According to HSEsol, indium mononitride (under uniaxial strain of -1.5% in the [0001] direction) (remark: doubtful: the step to a band edge, which was taken from another method's bands, may not hold here) has a calculated band gap of 0.72 eV. Measurements on unstrained InN (wurtzite, P63mc) find a band gap of 0.7 eV (298 K, approximate). At the LDA (VWN) level, cubic tungsten(VI) sulfide (Pm-3m) (-2.4% isotropic strain within the (111) plane) shows a calculated band gap of 0.00 eV.